formula, space group, functional, cohesive energy from auxiliary-field quantum Monte Carlo [eV/atom], correlation fraction of the cohesive energy (E_coh^corr/E_coh) [%]
RbCa(NH₂)₃, "C2/c, No. 15", AFQMC on cohesion (with the RPA's size correction), 3.42, 36